Simulation summary

rev-vdW-DF2 predicts that Rh(C<sub>2</sub>H<sub>5</sub>)/RhAl(110) with mixed Al/Rh termination has a smallest bond length between Rh of the adsorbate and Al of the surface of 2.36 angstrom, a shortest Rh(adsorbate)–Rh(surface) bond length of 2.62 angstrom, a d<sub>max</sub>(Rh-C) within the adsorbate of 2.36 angstrom, a d<sub>max</sub>(C-H) within the adsorbate of 1.18 angstrom, a d(C–C) in the adsorbate of 1.50 angstrom and a d_Rh–H of the adsorbed species of 1.90 angstrom.